crystal; system; functional; remark; result
AlN(0001) surface precovered with 3/4 ML NH2 and 1/4 ML NH3 atop Al, with 6.0 HF per nm² then adsorbed; 1.00 nm² slab cell; r²SCAN+rVV10; "from a provisional projection; the polar slab has an unscreened field"; "avg. ICOHP (Al–N back bonds, intact), before modification, surface Al binding 1 added F -5.62 eV; final-state average ICOHP of the unbroken back bonds to N of surface Al atoms having 1 added F neighbours -5.68 eV"
(100) face of cubic TaN carrying 20.8 adsorbed chlorine atoms per nm², with no adsorbates beforehand; 0.77 nm² slab cell; r²SCAN+rVV10; "a rebuilt layer, which a real surface needn't reach; from a provisional projection; r2SCAN+rVV10's magnetism here may be an artefact; the slab may be too thin; the starting surface has a lower form"; "avg. ICOHP (Ta–N back bonds, intact), before modification, surface Ta binding 1 added Cl -3.91 eV; final-state average ICOHP of the unbroken back bonds to N of surface Ta atoms having 1 added Cl neighbours -4.04 eV"
GaN (0001) face bearing H2O on one in four first-layer Ga atoms and OH on all the others, once F has displaced 2.9 OH/nm²; 1.05 nm² slab cell; r²SCAN+rVV10; "from a provisional projection; the polar slab has an unscreened field; the starting surface has a lower form"; "avg. ICOHP (Ga–N back bonds, intact), before modification, surface Ga binding 1 added F -5.60 eV; final-state average ICOHP of the unbroken back bonds to N of surface Ga atoms having 1 added F neighbours -5.70 eV"
initially bare TiN(100), after replacing 8.4 N per nm² by 2 O each; 0.71 nm² cell; r²SCAN+rVV10; "a rebuilt layer, which a real surface needn't reach; from a provisional projection"; "avg. ICOHP (Ti–N back bonds, intact), before modification, surface Ti binding 1 added O -3.11 eV; final-state average ICOHP of the unbroken back bonds to N of surface Ti atoms having 1 added O neighbours -3.27 eV"
(10-10) face of β-Si3N4, initially adsorbate-free, following HCl uptake of 6.8 molecules/nm²; 1.32 nm² slab cell; r²SCAN+rVV10; "a rebuilt layer, which a real surface needn't reach; from a provisional projection"; "avg. ICOHP (Si–N back bonds, intact), before modification, surface Si binding 1 added Cl -9.36 eV; final-state average ICOHP of the unbroken back bonds to N of surface Si atoms having 1 added Cl neighbours -8.20 eV"